At the HSE06 level, Cu on Si's site in 4H-SiC (space group P63mc) (4H polytype, charge 0, spin 3/2, on the hexagonal site of Si, about C3v symmetry, nucleus: Si with 4 C at 1.86 to 1.89 Å, 3.09 Å from the atom with the most spin, mean of 6 alike) (remark: the isotropic part lacks core polarization) shows a ²⁹Si a_iso of 5.19 MHz and an A_dip(²⁹Si) (A∥ = A_iso + 2A_dip) of -0.52 MHz.
According to transition-state theory on r2SCAN+rVV10, the reaction N-H* + Hf(MeCp)2Me2 → N-Hf(MeCp)2Me* + CH4 (Hf(MeCp)2Me2 = dimethylbis(methylcyclopentadienyl)hafnium) at a full inhibitor layer of acetylacetone (enol) (bound by Hacac + NH2* → C5H7O2* + NH3; 3.4 per nm²) on amorphous Si3N4, surface groups: 4.3 NH2/nm² + 4.3 NH/nm² (surface cell area 1.16 nm², p = 10 Pa) (remark: not checked against measurements; from a constrained structure, not a true saddle; its edge-sharing tetrahedra may be unusually reactive; one patch of a glass that a learned potential made; the final products' energy is unknown; the slab has a lower form; with estimated vibrations) has a log10 of the site-normalized net reaction rate in s⁻¹ at 150 °C, with competing channels neglected of -96.1, a log10 of the site-normalized net reaction rate in s⁻¹ at 250 °C, with competing channels neglected of -78.4 and a log10 of the site-normalized net reaction rate in s⁻¹ at 350 °C, with competing channels neglected of -66.3.